HISS gives V_O defect in amorphous In-Ga-Zn oxide, In/Ga/Zn = 2/1/2 (mean of the samples) (remark: a learned potential made the glass; not checked against measurements) a long-range migration barrier from the deepest site (charge +2) of 1.60 eV. HSE06 (relaxed in HSE06) predicts that H interstitial in low-density amorphous InGaZnO<sub>4</sub> (5.53 g/cm³) (structure 4, 168 atoms per cell) (remark: a learned potential made the glass; the activation energy is too high, to judge by measurements; corrected for the glass's own relaxation) has a long-range migration barrier from the deepest site (charge +1) of 1.33 eV. HSE06 predicts that V_O defect in amorphous In-Ga-Zn oxide, In/Ga/Zn = 10/1/1 (structure 3, 177 atoms per cell) (remark: a learned potential made the glass; not checked against measurements; corrected for the glass's own relaxation) has a long-range migration barrier from the deepest site (charge +2) of 1.42 eV. r2SCAN predicts that H interstitial in amorphous In-Zn-O (In:Zn = 1:3) (structure 6, 153 atoms per cell) (remark: a learned potential made the glass; the activation energy is too high, to judge by measurements) has a long-range migration barrier from the deepest site (charge +1) of 1.56 eV. HSE06 (relaxed in HSE06) predicts that oxygen vacancy in amorphous In–Ga–O (In:Ga = 2:1) (structure 5, 180 atoms per cell) (remark: a learned potential made the glass; not checked against measurements; corrected for the glass's own relaxation) has a long-range migration barrier from the deepest site (charge +2) of 1.01 eV. DD-PBE0 gives V_O defect in amorphous In-Ga-Zn oxide, In/Ga/Zn = 1/3/2 (mean of the samples) (remark: a learned potential made the glass; not checked against measurements) a long-range migration barrier from the deepest site (charge +2) of 1.66 eV. HSE06 (relaxed in HSE06) predicts that H_i in a-In-Ga-Zn-O (In:Ga:Zn = 3:1:1) (structure 8, 168 atoms per cell) (remark: a learned potential made the glass; the activation energy is too high, to judge by measurements) has a long-range migration barrier from the deepest site (charge +1) of 1.58 eV. DD-PBE0 gives interstitial H in amorphous In2O3 (180-atom sample no. 2) (remark: a learned potential made the glass; the activation energy is too high, to judge by measurements) a long-range migration barrier from the deepest site (charge +1) of 1.37 eV. DD-PBE0 gives H interstitial in amorphous In-Ga-O (In:Ga = 1:1) (structure 7, 180 atoms per cell) (remark: a learned potential made the glass; the activation energy is too high, to judge by measurements) a long-range migration barrier from the deepest site (charge +1) of 1.75 eV. r2SCAN gives H_i in a-In-Ga-Zn-O (In:Ga:Zn = 5:1:6) (mean of the samples) (remark: a learned potential made the glass; the activation energy is too high, to judge by measurements) a long-range migration barrier from the deepest site (charge +1) of 1.14 eV. HSE06 (relaxed in HSE06) predicts that interstitial H in amorphous In-Ga-Zn oxide (In:Ga:Zn = 1:4:1) (174-atom sample no. 6) (remark: a learned potential made the glass; the activation energy is too high, to judge by measurements) has a long-range migration barrier from the deepest site (charge +1) of 1.52 eV. HISS gives H_i in a-In-Ga-Zn-O (In:Ga:Zn = 2:2:1) (structure 4, 168 atoms per cell) (remark: a learned potential made the glass; the activation energy is too high, to judge by measurements) a long-range migration barrier from the deepest site (charge +1) of 1.54 eV. HISS gives H interstitial in amorphous Ga-Zn-O (Ga:Zn = 2:1) (structure 2, 168 atoms per cell) (remark: a learned potential made the glass; the activation energy is too high, to judge by measurements) a long-range migration barrier from the deepest site (charge +1) of 1.23 eV. DD-PBE0 predicts that V_O defect in amorphous In-Ga-Zn oxide, In/Ga/Zn = 2/1/1 (structure 7, 171 atoms per cell) (remark: a learned potential made the glass; not checked against measurements; corrected for the glass's own relaxation) has a long-range migration barrier from the deepest site (charge +2) of 1.27 eV. HISS gives H_i in a-In-Ga-Zn-O (In:Ga:Zn = 2:1:3) (structure 7, 162 atoms per cell) (remark: a learned potential made the glass; the activation energy is too high, to judge by measurements; the highest saddle's energy is only estimated) a long-range migration barrier from the deepest site (charge +1) of 1.29 eV. HISS gives interstitial H in amorphous Ga-Zn oxide (Ga:Zn = 1:1) (162-atom sample no. 3) (remark: a learned potential made the glass; the activation energy is too high, to judge by measurements) a long-range migration barrier from the deepest site (charge +1) of 1.51 eV. HSE06 gives oxygen vacancy in amorphous In–Zn–O (In:Zn = 5:1) (structure 3, 174 atoms per cell) (remark: a learned potential made the glass; not checked against measurements; corrected for the glass's own relaxation) a long-range migration barrier from the deepest site (charge +2) of 1.41 eV. HISS predicts that oxygen vacancy in amorphous In–Zn–O (In:Zn = 2:1) (structure 4, 168 atoms per cell) (remark: a learned potential made the glass; not checked against measurements) has a long-range migration barrier from the deepest site (charge +2) of 1.50 eV. HSE06 (relaxed in HSE06) predicts that H_i in a-In-Ga-Zn-O (In:Ga:Zn = 4:2:3) (structure 1, 168 atoms per cell) (remark: a learned potential made the glass; the activation energy is too high, to judge by measurements) has a long-range migration barrier from the deepest site (charge +1) of 1.60 eV. HSE06 gives H interstitial in amorphous In-Ga-O (In:Ga = 1:2) (structure 5, 180 atoms per cell) (remark: a learned potential made the glass; the activation energy is too high, to judge by measurements) a long-range migration barrier from the deepest site (charge +1) of 1.38 eV. r2SCAN predicts that oxygen vacancy in amorphous Ga–Zn–O (Ga:Zn = 1:2) (structure 6, 156 atoms per cell) (remark: a learned potential made the glass; not checked against measurements) has a long-range migration barrier from the deepest site (charge +2) of 1.18 eV. HSE06 (relaxed in HSE06) gives V_O defect in amorphous In-Ga-Zn oxide, In/Ga/Zn = 3/1/2 (structure 7, 168 atoms per cell) (remark: a learned potential made the glass; not checked against measurements) a long-range migration barrier from the deepest site (charge +2) of 1.69 eV. HSE06 (relaxed in HSE06) gives oxygen vacancy in amorphous In–Zn–O (In:Zn = 1:1) (structure 3, 162 atoms per cell) (remark: a learned potential made the glass; not checked against measurements) a long-range migration barrier from the deepest site (charge +2) of 1.03 eV. DD-PBE0 predicts that H_i in a-In-Ga-Zn-O (In:Ga:Zn = 5:1:3) (mean of the samples) (remark: a learned potential made the glass; the activation energy is too high, to judge by measurements) has a long-range migration barrier from the deepest site (charge +1) of 1.53 eV.